DFT results

## NiCu (001) surface (P4/nmm), 14.1 Å thin film
GGA-PBEsol results
surface energy: 1.8 J/m2

## W3Mo2 (001) surface (C2/m), 5.0 Å thin film
rev-vdW-DF2 results
remark: doubtful: it includes the strain energy of another functional's geometry
surface energy: 3.7 J/m2

## MnPtSb (F-43m), (110) surface, 6.6 Å film
BLYP results
remark: doubtful: it includes the strain energy of another functional's geometry
surface energy: 0.7 J/m2

## PbAl2HfO6 (11-20) surface (P-3m1), 7.0 Å thin film
LDA results
remark: doubtful: it includes the strain energy of another functional's geometry
surface energy: 0.8 J/m2

## Al2AsP (11-20) surface (P3m1), 7.9 Å thin film
LAK results
remark: doubtful: it includes the strain energy of another functional's geometry
surface energy: 0.9 J/m2

## In2AlSb3 (100) surface (I-4m2), 4.5 Å thin film
PBE+D3(BJ) results
remark: doubtful: it includes the strain energy of another functional's geometry
surface energy: 0.6 J/m2

## B2 NiAl (Pm-3m), (110) surface, 16.4 Å film
revPBE results
surface energy: 1.7 J/m2

## GeSiN2O (001) surface (P2_1), 4.8 Å thin film
GGA-PBEsol results
surface energy: 1.5 J/m2

## Co2Cu2Al (110) surface (Imm2), 4.1 Å thin film
r²SCAN results
remark: doubtful: it includes the strain energy of another functional's geometry
surface energy: 1.6 J/m2

## CoNiAl2 (110) surface (P4/mmm), 6.1 Å thin film
GGA-PBEsol results
remark: doubtful: it includes the strain energy of another functional's geometry
surface energy: 2.2 J/m2

## In2O3 (100) surface (C2/m), 11.6 Å thin film
r²SCAN results
surface energy: 1.0 J/m2

## W2Mo5 (C2/m), (100) surface, 14.0 Å film
PET-OMAD-S (machine-learned potential) results
surface energy: 3.5 J/m2

## γ-LiAlO2 (001) surface, 7.8 Å thin film
MACE-MPA-0 (machine-learned potential) results
surface energy: 1.6 J/m2

## TiZr2N3 (P-3m1), (10-10) surface, 11.0 Å film
GGA-PBE results
surface energy: 2.5 J/m2

## Sr3CrN3 (P63/m), (0001) surface, 7.9 Å film
GGA-PBEsol results
remark: doubtful: it includes the strain energy of another functional's geometry
surface energy: 0.7 J/m2

## GaNbO4 (010) surface (Cmmm), 13.4 Å thin film
GGA-PBE results
remark: doubtful: it includes the strain energy of another functional's geometry
surface energy: 0.1 J/m2

## CuPt-ordered InGaSb2 (R3m), (11-20) surface, 9.1 Å film
PET-MAD-S 1.6+D3(BJ) (machine-learned potential) results
surface energy: 0.6 J/m2

## CuPt-ordered Ga2PAs (11-20) surface, 8.0 Å thin film
PBEsol+D3 results
surface energy: 0.9 J/m2

## wurtzite CdTe (11-20) surface (P6_3mc), 11.7 Å thin film
PET-OMat-S+D3(BJ) (machine-learned potential) results
surface energy: 0.3 J/m2

## HfZrZn2 (110) surface (P4mm), 4.3 Å thin film
MACE-MPA-0 (machine-learned potential) results
surface energy: 1.3 J/m2

## Rb2SnF6 (10-10) surface (P-3m1), 5.4 Å thin film
LDA results
remark: doubtful: it includes the strain energy of another functional's geometry
surface energy: 0.3 J/m2

## NiAs-type CrSb (11-20) surface, 8.0 Å thin film
GGA-PBEsol results
remark: doubtful: it includes the strain energy of another functional's geometry
surface energy: 1.2 J/m2

## Al3BAs4 (R3m), (11-20) surface, 9.6 Å film
rSCAN results
remark: doubtful: it includes the strain energy of another functional's geometry
surface energy: 0.7 J/m2

## WGeSi (Cmcm), (001) surface, 9.3 Å film
GGA-PBE results
surface energy: 1.9 J/m2

## Ta3Cu (111) surface (Pm-3m), 7.0 Å thin film
GGA-PBEsol results
surface energy: 2.5 J/m2

## SnSi3C4 (11-20) surface (R3m), 8.1 Å thin film
PET-OMAD-S (machine-learned potential) results
surface energy: 2.2 J/m2

## Ti (P6/mmm), (10-10) surface, 14.5 Å film
GGA-PBEsol results
remark: doubtful: it includes the strain energy of another functional's geometry
surface energy: 2.6 J/m2
lab value: Ti (phase not stated): mean surface energy 1.7 J/m² (high temperature, printed temperature unit doubtful)

## Co2NiSi6 (11-20) surface (P-3m1), 5.7 Å thin film
GGA-PBE results
remark: doubtful: it includes the strain energy of another functional's geometry
surface energy: 1.7 J/m2

## IrCo5 (010) surface (Cmmm), 10.5 Å thin film
GGA-PBEsol results
surface energy: 3.0 J/m2

## Bi2O2Se (101) surface (I4/mmm), 3.7 Å thin film
r²SCAN results
remark: doubtful: it includes the strain energy of another functional's geometry
surface energy: 0.4 J/m2

## Cs5Sr2BiSb2 (I4mm), (100) surface, 12.0 Å film
GGA-PBEsol results
remark: doubtful: it includes the strain energy of another functional's geometry
surface energy: 0.3 J/m2

## CdAs2O6 (11-20) surface (P-31m), 9.8 Å thin film
AM05 results
remark: doubtful: it includes the strain energy of another functional's geometry
surface energy: 1.1 J/m2